DFT results

| formula | space group | theory | formation energy from the elements [eV per atom] |
|---|---|---|---|
| monoclinic CaBiO$_2$Br | P2$_1$/m | HSEsol | -2.03 |
| RbNaFe2O4 | P21 | DFT (PBE) | -1.48 |
| tetragonal KMn$_4$AsTe$_3$ | I4mm | r2SCAN+rVV10 | -0.63 |
| hexagonal manganese palladium germanide Mn$_6$Pd$_6$Ge$_5$ | P-62m | DFT (PBE) | -0.24 |
| orthorhombic dysprosium rhodium germanide DyRhGe$_2$ | Immm | DFT (r2SCAN) | -0.90 |
| tetragonal strontium manganese gallium germanide SrMnGa$_2$Ge | P4/nmm | DFT (r2SCAN) | -0.50 |
| monoclinic CdB$_2$S$_6$ | P2$_1$/c | DFT (PBE) | -0.27 |
| cubic rubidium copper indium chloride Rb$_2$CuInCl$_6$ | Fm-3m | DFT (r2SCAN) | -1.61 |
| trigonal cesium lead lanthanum fluoride CsPb$_2$LaF$_8$ | P-3m1 | hybrid DFT (HSE06) | -3.08 |
| monoclinic sodium iron oxide Na$_5$Fe$_3$O$_8$ | P2/m | r2SCAN+U | -1.62 |
| hexagonal rhodium iridium boride Rh$_5$Ir$_4$B | P-6m2 | DFT (r2SCAN) | -0.05 |
| cubic manganese iron cobalt arsenide MnFeCoAs | F-43m | DFT (PBE) | -0.08 |